Compound, Symmetry, Case, Method, Result, measured
GaCd3C, "Pm-3m, #221", -, GGA-PBE, density ρ 6.866 g cm⁻³; avg. NN distance rNN 2.524 Å; cell length a 4.662 Å; mean bond length between the Cd site and its 2 nearest neighbours 2.331 Å, -
SnCuIn2, "C2/m, #12", pressurized to 0.5 GPa, TPSS, cell volume per atom 22 Å^3/atom, -
zinc-blende CdTe, F-43m, -, rSCAN, hole effective mass (harmonic mean over directions) 0.201 mₑ, hole mass 0.66 m_e (zincblende)
CdMg5O6, "C2/m, #12", -, GGA-PBE, cell volume per atom 10 Å^3/atom, -
312 MAX phase Ti3C2Sn, -, -, GGA-PBEsol, density ρ 6.107 g cm⁻³; avg. NN distance rNN 2.243 Å; cell length a 3.116 Å; unit-cell edge length c 18.52 Å; mean bond length between the Sn site and its 6 nearest neighbours 2.937 Å, "density 5.95 g/cm³ (theoretical density from lattice parameters), a = 3.14, c = 18.6 Å"
ordered Ga0.5Al0.5P, "Cm, #8", +2.4% [010] uniaxial strain, r²SCAN, hole effective mass (harmonic mean over directions) 0.374 mₑ; energy difference ΔE with respect to the unstrained lattice 5.130 meV atom⁻¹; uniaxial stress σ (positive in tension) 3.341 GPa, -
AlCoEr, "Amm2, #38", -, GGA-PBE, cell volume per atom 17 Å^3/atom, -
Al2Ga, "P-3m1, #164", sheared by +3% between the [1-100] and [0001] axes, GGA-PBEsol, average DOS within approximately ±0.2 eV of the Fermi level 0.384 states/eV per atom; energy difference ΔE with respect to the unstrained lattice 0.391 meV atom⁻¹; shear component of the stress tensor 0.166 GPa, -